First-principles data

Si: silicon with 3 Au added and 1 Si removed, in charge state −1, structure 6412eb
functional: r2SCAN
relative energy (starting structure = 0): -1.07 eV

HfO2: monoclinic HfO2 with 3 O added, in charge state −2, structure 4ab640
functional: PBEsol
relative energy (starting structure = 0): 0.19 eV